Calculated properties

Formula, Symmetry, System, Theory, Calculated band gap [eV]
Sr3Ru2O7, I4/mmm, +1% biaxial strain in the (110) plane, HSE06, 0.0